First-principles data

Task: estimate the DFT (PBEsol) result for YBaSe₂F (#123).
Answer: volume 26.4 Å³/atom